We ran DFT-HSE06 on Cu4GeS3SeSnTe4Zn2 [Cm] and found that its computed bandgap energy is 0.36 eV.
When GeSc2Te4 [I-4] is calculated with B3PW91, the computed bandgap energy is 1.39 eV.